Simulation summary

1. triclinic C14H18Br2At2N2 (#2): r²SCAN volume 13 Å³/atom
2. monoclinic W2Mo2S2Te5Se (#8), (001)-plane biaxial strain: -1.5%: HSE06+D3 computed smallest direct gap 1.526 eV, energy relative to the unstrained cell 6.076 meV/atom, mean in-plane stress, positive in tension -3.065 GPa
3. trigonal Co3AgCu2 (#156): MACE-MPA-0 (machine-learned potential) formation energy 0.2 eV/atom
4. Sr2AgHgBi2 (P3m1): r²SCAN density of states within about 0.4 eV of the Fermi level 0.221 states/eV per atom